Calculated properties

Calculations on cadmium-site selenium (SeCd) in chalcopyrite cadmium silicon arsenide (1 in 10) with HSE06 yield a calculated largest energy gap near the Fermi level of 1.438 eV and a calculated energy separation between the highest filled and lowest empty states of 1.438 eV. As measured, undoped CdSiAs2 (chalcopyrite, I-42d) has a band gap of 1.55 eV (at Γ). Calculations on a FeNi(001) slab (#141) (12.4 Å film) with PBEsol yield a magnetic moment of 1.70 μ_B/atom. With HISS, we obtain for MgKSbCl6 (#149) a calculated band gap Eg of 4.63 eV. With HSE06, we obtain for an Al4NiIr2Ru(110) slab (#99) (4.2 Å film) a mean density of states in a window of roughly ±0.2 eV centred on EF of 0.346 states/eV per atom. With r2SCAN, we obtain for a (100) film of Ba3Sr2Pt (about 9 Å thick (on the ordered crystal's own axes), with Ca for the outermost Ba) a mean density of states in a window of roughly ±0.2 eV centred on EF of 0.882 states/eV per atom. With LDA, we obtain for a Ti3GeC(110) slab (#63) (9.1 Å film) (remark: doubtful: it includes the strain energy of another functional's geometry) a γ_surf of 2.88 J/m^2. With HSE06, we obtain for oxygen-site sulfur (SO) (site 1 of 2) in NbScMg2O6 (#146) (1 in 24) a calculated largest energy gap near the Fermi level of 4.051 eV and a calculated energy separation between the highest filled and lowest empty states of 4.051 eV. Calculations on Bi on the Al site (11-fold site) in trigonal Al3Cu2 (P-3m1) (1-in-18 replacement) with LDA yield a mean density of states in a window of roughly ±0.4 eV centred on EF of 0.291 states/eV per atom. Calculations on a CrSc2F8(110) slab (#12) (10.2 Å film) with N12 yield a magnetic moment of 0.36 μ_B/atom. With rVV10, we obtain for a Ca3SiO4Br2(110) slab (#2) (8.8 Å film) a valence band maximum below the vacuum level of 5.93 eV. With r2SCAN, we obtain for a Co3Nb2Ge(10-10) slab (#194) (8.4 Å film) a calculated band gap Eg of 0.00 eV. With TM, we obtain for HRhS2 (Pmn21) an electron effective mass of 0.34 m₀. With optB88-vdW, we obtain for silicon-site bismuth (BiSi) in hexagonal yttrium disilicide (1 in 16) (remark: doubtful: it includes the strain energy of another functional's geometry) a ΔE_sub of 1.70 eV. With r2SCAN+SOC, we obtain for a cobalt sulfarsenide(010) slab (#31) (9.1 Å film) a work function Φ of 4.64 eV. Calculations on Pb substituting for Mo in MoPd6Al (P4/mmm) (1 in 4) with PBEsol yield a mean density of states in a window of roughly ±0.4 eV centred on EF of 0.631 states/eV per atom, a total spin moment per cell of 0.000 μ_B, a highest spin moment of any atom of 0.000 μ_B and an electron spin polarization in an energy window around EF of 10.45 %. Calculations on the (0001) surface of Pt3Pd (P63/mmc) (9.3 Å film) with PBEsol yield a γ_surf of 1.61 J/m^2.